Simulation summary

- La$_{2}$Si$_{2}$O$_{7}$ with an amorphous structure, one He atom, at one cell's lowest site, centred 2.62 Å from the nearest atom of the undisturbed glass, closest contact He to O 2.63 Å, at rest: r2SCAN+rVV10 (remark: a learned potential made the glass) He Bader charge -0.02 e, largest single-atom displacement of the glass network 0.06 Å, glass deformation energy E$_{def}$ 0.00 eV